compound & symmetry & system & method & result \\
\hline
GaAlN2 & P4/nmm & at 2.5 GPa & DFT (PBEsol) & calculated min. direct gap 2.297 eV \\
Cd2SnGeP4 & I-4 & - & HSE06 hybrid DFT & calculated min. direct gap 1.412 eV; directionally averaged hole effective mass (harmonic mean) 0.210 m₀ \\